When argon at the coincidence-lattice interface between the (111) face of Cu and the (0001) face of Ru (Γ = 1/0.72 atoms/nm², 13:12 interface supercell, twisted by 16.1°, Ru lattice strained -2.7% and -2.7%) is calculated with RPBE (remark: the same calculation in r2SCAN missed its lab check; an idealized interface, with no sites tried inside the Ru; the conductor would break within itself first), the Rice-Wang change in work of separation per solute atom, solute on the Cu fracture surface (negative if embrittling) is -5.29 eV. When Ru at the coincidence interface between Ir(111) and bcc Ta(110) (Γ = 1/0.77 atoms/nm², 6:5 interface supercell, twisted by 19.5°, Ta lattice strained 0.8% and -1.3%) is calculated with RPBE (remark: the same calculation in r2SCAN missed its lab check; an idealized interface, with no sites tried inside the Ta; the conductor would break within itself first), the Rice-Wang change in work of separation per solute atom, solute on the Ir fracture surface (negative if embrittling) is -0.12 eV. When Cr at the coincidence interface of Rh(111) with Ti-terminated TiN(111) (one solute atom per 1.00 nm², matched at 16:13 surface cells, rotated by 13.9°, TiN strained by -0.4% and -0.4%) is calculated with GGA-PBEsol (remark: the same calculation in r2SCAN missed its lab check; an idealized interface, with no sites tried inside the TiN; the conductor would break within itself first), the Rice-Wang change in work of separation per solute atom, solute on the Rh fracture surface (negative if embrittling) is -0.42 eV. We ran GGA-PBEsol on interfacial Ru in the Ir(111)/Ta-TaN(0001) coincidence interface (Ta-terminated TaN, WC structure type) (one solute atom per 1.02 nm², with TaN strained 2.7% and 2.7% to fit a 16:13 surface-cell match at 13.9° rotation) (remark: the same calculation in r2SCAN missed its lab check; an idealized interface, with no sites tried inside the TaN; the conductor would break within itself first) and found that its change in ideal work of separation per segregant atom, Rice-Wang thermodynamic model, segregant on the TaN fracture surface (negative if embrittling) is -0.02 eV. When yttrium at the Σ5 (210)[001] symmetric tilt grain boundary in bcc molybdenum (A = 0.89 nm² per solute) is calculated with r²SCAN (remark: only its sign was checked against measurements), the free-surface minus interface segregation energy per solute atom (Rice-Wang, negative = embrittling), with the solute at its as-cleaved surface site is -0.93 eV and the change in the Griffith work of interfacial separation due to the solute (solute left at the site where cleavage finds it) is -0.17 J m⁻². When Zn solute at the Σ9 (111)/(-1-15)[1-10] asymmetric tilt GB in fcc Cu (A = 1.00 nm² per solute) is calculated with r²SCAN (remark: only its sign was checked against measurements), the free-surface minus interface segregation energy per solute atom (Rice-Wang, negative = embrittling), with the most stable site on either fracture surface is -0.17 eV and the areal change in separation energy caused by the solute, for the most favorable site on either fracture surface is -0.03 J m⁻². We ran GGA-PBEsol on W substituting for Co at the coincidence interface of Si-terminated CoSi2(111) with Ru(0001) (one solute atom per 0.86 nm², matched at 7:13 surface cells, rotated by 5.2°, Ru strained by 2% and 2%) (remark: the same calculation in r2SCAN missed its lab check; an idealized interface, with no sites tried inside the Ru; the conductor would break within itself first) and found that its Rice-Wang change in work of separation per solute atom, solute on the Ru fracture surface (negative if embrittling) is 2.25 eV. We ran RPBE on Ti substituting for Al at the coincidence interface of Al3Sc(111) with Ti(0001) (Γ = 1/0.87 atoms/nm², 1:4 interface supercell, twisted by 0°, Ti lattice strained -1.6% and -1.6%) (remark: the same calculation in r2SCAN missed its lab check; an idealized interface, with no sites tried inside the Ti; the conductor would break within itself first) and found that its change in ideal work of separation per segregant atom, Rice-Wang thermodynamic model, segregant on the Al3Sc fracture surface (negative if embrittling) is 0.08 eV. When Pd at the Σ11 (113)[1-10] symmetric tilt grain boundary in fcc Rh (one solute atom per 0.84 nm²) is calculated with r²SCAN (remark: only its sign was checked against measurements), the free-surface minus interface segregation energy per solute atom (Rice-Wang, negative = embrittling), with the most stable site on either fracture surface is -0.47 eV and the areal change in separation energy caused by the solute, for the most favorable site on either fracture surface is -0.09 J m⁻². We ran GGA-PBEsol on ruthenium at the coincidence-lattice interface between the (111) face of Cu and the (110) face of W (Γ = 1/1.11 atoms/nm², 10:8 interface supercell, twisted by 5.3°, W lattice strained -0.3% and -2.3%) (remark: the same calculation in r2SCAN missed its lab check; an idealized interface, with no sites tried inside the W; the conductor would break within itself first) and found that its Rice-Wang change in work of separation per solute atom, solute on the W fracture surface (negative if embrittling) is 0.17 eV. When nickel substituted for aluminum at the coincidence interface of RhAl(110) and oxygen-terminated alpha-quartz SiO2(0001) (one solute atom per 1.25 nm², with SiO2 strained 0.9% and -1.1% to fit a 10:6 surface-cell match at 0° rotation) is calculated with r²SCAN (remark: this method missed its lab check; an idealized interface, with no sites tried inside the SiO2; the partner has distorted; the conductor would break within itself first; the fracture surfaces are metastable; the bare oxygen-rich face may have a lower form), the change in ideal work of separation per segregant atom, Rice-Wang thermodynamic model, segregant on the RhAl fracture surface (negative if embrittling) is -1.16 eV and the ΔW_sep/A, solute on the RhAl fracture surface is -0.15 J m⁻². When sigma-5 (210)[001] symmetric tilt grain boundary in fcc Ir with Pt impurity (A = 0.83 nm² per solute) is calculated with GGA-PBEsol (remark: only its sign in r2SCAN was checked against measurements; the fracture surfaces are metastable), the free-surface minus interface segregation energy per solute atom (Rice-Wang, negative = embrittling), with the most stable site on either fracture surface is -0.53 eV. When interstitial O at a Σ11 (113)[1-10] symmetric tilt grain boundary in C1-structured CoSi2 (A = 0.94 nm² per solute) is calculated with RPBE (remark: not checked against measurements; it's nearly two separate defects in one place; on the faces it's nearly two separate defects; the fracture surfaces are metastable), the free-surface minus interface segregation energy per solute atom (Rice-Wang, negative = embrittling), with the solute at its as-cleaved surface site is -1.34 eV. When Pd_Cu at the (211) twin boundary in θ-CuAl2 (A = 0.74 nm² per solute) is calculated with r²SCAN (remark: not checked against measurements), the free-surface minus interface segregation energy per solute atom (Rice-Wang, negative = embrittling), with the solute at its as-cleaved surface site is 0.04 eV, the change in the Griffith work of interfacial separation due to the solute (solute left at the site where cleavage finds it) is 0.01 J m⁻² and the surface segregation energy from a substitutional site in bulk CuAl2, solute left at its as-cleaved site (negative if bound) is -0.13 eV. When P substituting for Sc at the coincidence interface of Al3Sc(111) with N-terminated TiN(111) (one solute atom per 0.87 nm², matched at 1:4 surface cells, rotated by 0°, TiN strained by -3.4% and -3.4%) is calculated with GGA-PBEsol (remark: the same calculation in r2SCAN missed its lab check; an idealized interface, with no sites tried inside the TiN; the conductor would break within itself first), the change in ideal work of separation per segregant atom, Rice-Wang thermodynamic model, segregant on the Al3Sc fracture surface (negative if embrittling) is -0.27 eV. We ran RPBE on substitutional Mg on Si sites at the (011) twin boundary of MnP-type NiSi (A = 0.66 nm² per solute) (remark: not checked against measurements) and found that its free-surface minus interface segregation energy per solute atom (Rice-Wang, negative = embrittling), with the most stable site on either fracture surface is -0.73 eV. We ran GGA-PBEsol on copper at the [1-10] tilt Σ3 (112) symmetric coincidence-site-lattice grain boundary in BCC W (A = 0.74 nm² per solute) (remark: only its sign in r2SCAN was checked against measurements) and found that its free-surface minus interface segregation energy per solute atom (Rice-Wang, negative = embrittling), with the solute at its as-cleaved surface site is -1.02 eV. We ran RPBE on C54 TiSi2 with Ru substituted on Ti sites at the (113) twin boundary (Γ = 1/0.72 atoms/nm², orthorhombic axes labelled so that a < b < c) (remark: not checked against measurements; the fracture surfaces are metastable) and found that its free-surface minus interface segregation energy per solute atom (Rice-Wang, negative = embrittling), with the most stable site on either fracture surface is 0.21 eV. We ran r²SCAN on interstitial B in the coincidence interface of NiSi2(111), terminated by Si, with TiN(111), terminated by N (one solute atom per 0.88 nm², with TiN strained -2.8% and -2.8% to fit a 7:12 surface-cell match at 10.9° rotation) (remark: this method missed its lab check; an idealized interface, with no sites tried inside the TiN; the conductor would break within itself first; the fracture surfaces are metastable) and found that its change in ideal work of separation per segregant atom, Rice-Wang thermodynamic model, segregant on the TiN fracture surface (negative if embrittling) is -2.45 eV and its ΔW_sep/A, solute on the TiN fracture surface is -0.45 J m⁻². We ran r²SCAN on Si-site Ta at the symmetric tilt grain boundary with (112) boundary plane and [1-10] tilt axis in C11b WSi2 (A = 0.82 nm² per solute) (remark: not checked against measurements) and found that its free-surface minus interface segregation energy per solute atom (Rice-Wang, negative = embrittling), with the solute at its as-cleaved surface site is 0.52 eV, its change in the Griffith work of interfacial separation due to the solute (solute left at the site where cleavage finds it) is 0.10 J m⁻² and its surface segregation energy from a substitutional site in bulk WSi2, solute left at its as-cleaved site (negative if bound) is -1.87 eV. When substitutional W on a Ti site at the C54 TiSi2(001)/Ta-terminated WC-type TaN(0001) coincidence interface (solute density one per 1.38 nm², 7:19 coincidence cell, 4.2° rotation, TaN strained by -1.2% and -1.8%, cell setting with a shortest and c longest) is calculated with r²SCAN (remark: this method missed its lab check; an idealized interface, with no sites tried inside the TaN; the host has moments that may be an artifact; the conductor would break within itself first), the change in ideal work of separation per segregant atom, Rice-Wang thermodynamic model, segregant on the TaN fracture surface (negative if embrittling) is 2.70 eV and the ΔW_sep/A, solute on the TaN fracture surface is 0.31 J m⁻². When interstitial C at the coincidence interface of B20 CoSi(001) with N-terminated TiN(111) (one solute atom per 1.15 nm², matched at 6:15 surface cells, rotated by 0°, TiN strained by 1.5% and -2.4%) is calculated with RPBE (remark: the same calculation in r2SCAN missed its lab check; an idealized interface, with no sites tried inside the TiN; the host has moments that may be an artifact; the interface was relaxed in a higher electronic state), the change in ideal work of separation per segregant atom, Rice-Wang thermodynamic model, segregant on the CoSi fracture surface (negative if embrittling) is 1.24 eV. We ran GGA-PBEsol on Ti at the coincidence interface of Ir(111) with Ti(0001) (one solute atom per 1.02 nm², matched at 16:13 surface cells, rotated by 13.9°, Ti strained by 2.7% and 2.7%) (remark: the same calculation in r2SCAN missed its lab check; an idealized interface, with no sites tried inside the Ti; the interface's composition is only metastable; the conductor would break within itself first) and found that its Rice-Wang change in work of separation per solute atom, solute on the Ti fracture surface (negative if embrittling) is 3.43 eV. When interfacial Ge in the Mo(110)/Ta-TaN(0001) coincidence interface (Ta-terminated TaN, WC structure type) (one solute atom per 1.05 nm², with TaN strained 1.4% and -0.7% to fit a 15:14 surface-cell match at 0.4° rotation) is calculated with r²SCAN (remark: this method missed its lab check; an idealized interface, with no sites tried inside the TaN; the host has moments that may be an artifact), the change in ideal work of separation per segregant atom, Rice-Wang thermodynamic model, segregant on the TaN fracture surface (negative if embrittling) is -0.78 eV and the ΔW_sep/A, solute on the TaN fracture surface is -0.12 J m⁻².